DFT results

cubic In2O3, substitutional Hg impurity at the In site, charge 0, spin 1/2, on the In site with 6 O at a mean 2.19 Å, about C2 symmetry, nucleus: Hg with 4 O at 2.13 to 2.25 Å, part of the defect, 2.13 Å from the atom with the most spin | PBEsol on HSE06 geometries (remark: the isotropic part lacks core polarization) | isotropic ¹⁹⁹Hg hyperfine coupling a -1038 MHz | anisotropic ¹⁹⁹Hg hyperfine constant b (A∥ = a + 2b) -127 MHz